Calculated properties

Crystal, Theory, Remark, Reaction energy with each species adsorbed separately [eV]
the reaction Ru(cyclo[C(CH2)CHCHCHCH])* → Ru* + cyclo[C(CH2)CHCHCHCH]* on Ru(0001), optB88-vdW//rev-vdW-DF2, this method puts whole depositions too far uphill, -0.52